ZnBeTe2 (Pmn21), Te vacancy, site 2a at 0 0.1 0.38, in the growth that favours it most by r2SCAN+rVV10 with HSE06 band edges (remark: further charges may be stable) -> formation energy with Fermi level in mid gap 2.15 eV
RbBaPS4 (Pnma), (101) surface, ending in Rb over 2 S, from the bulk band edges by HSE06 -> electron affinity 2.1 eV
(10-10)-oriented trigonal Ti₆N surface (P-31m), outermost layer 2 Ti, subsurface Ti₂N by r²SCAN -> outer atoms move out from slab middle (Ti) -0.08 Å
monoclinic AgRb₂As₃Se₆ (P2₁/c), Se self-interstitial, growth conditions giving the lowest defect formation energy by r2SCAN+rVV10 with HSE06 band edges (remark: further charges may be stable) -> formation energy with Fermi level in mid gap 0.81 eV
orthorhombic InScTe₃ (Cmc2₁), Sn substituting for In, growth conditions giving the lowest defect formation energy by r2SCAN+rVV10 with HSE06 band edges -> formation energy with Fermi level at valence band top (charge +1) -0.10 eV
(010)-oriented monoclinic CoBaF₄ surface (Cc), outermost layer F, subsurface F and Ba, from the bulk band edges by HSE06 -> ionization energy 6.9 eV
cubic SrRuO3 (Pm-3m), (210) surface, ending in SrO over RuO2 by r²SCAN -> work function 2.6 eV; vs lab value: SrRuO3 (Pnma): work function = 5.3 eV
pyrochlore Ti₂Tm₂O₇, O monovacancy, on the 48f position with (x, y, z) = (0.42, 0.12, 0.12) by r2SCAN with HSE06 band edges (remark: further charges may be stable; 4f levels left out) -> transition level above valence band (+2/0) 3.57 eV, transition level below conduction band (+2/0) 0.84 eV
beta-PbO, F substituting for O by HSE06 -> transition level above valence band (+1/0) 2.96 eV, transition level below conduction band (+1/0) 0.00 eV
(0001)-oriented rhombohedral Y₄Ba₃O₉ surface (R32), outermost layer Y, subsurface 3 O, from the bulk band edges by HSE06 -> ionization energy 2.8 eV
orthorhombic In₂BaSe₄ (Fddd), Se-on-In antisite, 32h site at (0.09, 0.3, 0.25), under the most favorable growth conditions for the defect by r2SCAN+rVV10 with HSE06 band edges (remark: further charges may be stable) -> formation energy with Fermi level at valence band top (charge +3) 0.16 eV, formation energy with Fermi level at valence band top (charge +2) 0.30 eV, formation energy with Fermi level at valence band top (charge +1) 0.45 eV, formation energy with Fermi level at valence band top (charge 0) 1.47 eV, formation energy with Fermi level at valence band top (charge -1) 2.68 eV, formation energy with Fermi level at valence band top (charge -2) 4.97 eV
(100)-oriented tetragonal TiGeO₄ surface (I-4m2), outermost layer TiGeO₄, subsurface TiGeO₄ by r²SCAN -> filled surface states above valence top 0.18 eV, tensile surface stress averaged over directions -0.7 N/m
chalcopyrite InAgTe₂, H interstitial, growth conditions giving the lowest defect formation energy by r2SCAN+rVV10 with HSE06 band edges -> formation energy with Fermi level in mid gap 1.69 eV
ZnGe(As₀.₈₉₃P₀.₁₀₇)₂ (I-42d), substitutionally disordered alloy by HSE06 -> calculated band gap 1.2 eV
CdAs2 (I4122), Te on As's site by HSE06 (remark: further charges may be stable) -> transition level above valence band (+1/0) 0.93 eV, transition level below conduction band (+1/0) 0.00 eV
monoclinic CuSrSbOSe₂ (P2₁/m), vanadium substituting for Cu by r2SCAN with HSE06 band edges (remark: further charges may be stable) -> transition level above valence band (+4/+3) 0.05 eV, transition level below conduction band (+4/+3) 1.82 eV, transition level above valence band (+3/+2) 0.28 eV, transition level below conduction band (+3/+2) 1.59 eV, transition level above valence band (+2/+1) 1.13 eV, transition level below conduction band (+2/+1) 0.74 eV